1. elementary step *SiClF3 → *SiClF2 + *F on the Si/Ti-terminated (131) facet of TiSi2 (C54 structure, a < b < c): optB88-vdW//rev-vdW-DF2 (remark: the same calculation in rev-vdW-DF2 missed its lab check; DFT didn't follow the whole path) forward barrier E_a,fwd, referenced to the adsorbed reactant 0.25 eV, transition-state energy referenced to the vapour-phase reactant -0.44 eV
2. 180° DW on (10-10) in wurtzite-type Al0.500Mg0.250Si0.250N, the zigzag inversion boundary IDB*, one random arrangement of 216 sites: r2SCAN on r2SCAN+rVV10 geometries (remark: not checked against measurements) wall energy 215 mJ/m², average domain wall migration barrier per unit area for a one-step advance of a flat wall 506 mJ/m²
3. c-Si, (As_Si–C_i) defect complex, charge -1, atom: As with 1 C at 1.88 Å and 3 Si at 2.33 to 2.74 Å, part of the defect: PBEsol ΔSCF on r2SCAN geometries (remark: such values missed their lab check; one k-point can split like atoms by about 0.3 eV) ΔE_B(As 3d) relative to As_Si (q = +1) -1.59 eV
4. H adsorbed on the Si-terminated (112) surface of tetragonal MoSi2 with 16.9 preadsorbed F atoms per nm², 1.24 nm² cell: rev-vdW-DF2 (remark: the surface itself rearranges; may include a further rebuilding of the surface) net Bader charge of the adsorbate -0.41 e, work-function difference between the surface with and without the adsorbate 0.14 eV, upper end of the adsorbate's harmonic vibrational spectrum 1790 cm⁻¹
5. an extra Li atom in amorphous SiOₓ with x = 1.5, Fermi level at mid-gap: DD-PBE0 on r2SCAN geometries (remark: not checked against measurements; the glass is a bond-switching model) minimum-energy charge state q 1 e
6. the gas-phase reaction AlH2(NH2) → AlH + NH3: ωB97M-V//PBE0-D3(BJ) (remark: not checked against measurements) enthalpy of reaction at 298 K 209.9 kJ/mol, reaction Gibbs energy, Δ_rG, at T = 298 K and p = 1 bar 172 kJ/mol, reaction Gibbs energy, Δ_rG, at T = 500 K and p = 1 bar 146 kJ/mol, reaction Gibbs energy, Δ_rG, at T = 700 K and p = 1 bar 121 kJ/mol
7. (2×2)-O/Ru(0001) (0.25 ML, hcp hollow), surface O atom (bonded to Ru, and to Si of the adsorbate; 0.8 Å above the adsorbate-free surface's top heavy atom) beside reacted SiHCl3 (split into Cl2Si (on O and Ru), H (on Ru) and Cl (on Ru)), coverage 0.99 per nm²: RPBE ΔSCF on r2SCAN+rVV10 geometries (remark: its lab check passed, but had no case like this; other products may be lower) O 1s binding energy (referenced to the Fermi level, calibrated to one measured line) 529.28 eV
8. OH-terminated α-cristobalite SiO2(101), 4.9 single SiOH/nm², reaction Mg-O-H* + HfCl4 → Mg-O-HfCl3* + HCl (next cycle's ligand exchange; following O-H* + MgCp2 → O-Mg(C5H5)* + CpH and then O-Mg(C5H5)* + H2O → O-Mg(OH)* + CpH; the grafted Mg is bonded to two O and one OH of the surface), 1.63 nm² cell: transition-state theory on HSE06-D3(BJ)//r2SCAN+rVV10 (remark: r2SCAN+rVV10 missed its lab check on barriers; other bonds change too; the products lie above the transition state; the reference surface relaxed to a lower form) log k (base 10, s⁻¹) referenced to the adsorbed state, T = 100 °C -11.1, log k (base 10, s⁻¹) referenced to the adsorbed state, T = 200 °C -5.9, log k (base 10, s⁻¹) referenced to the adsorbed state, T = 300 °C -2.5, log k (base 10, s⁻¹) referenced to the adsorbed state, T = 400 °C -0.1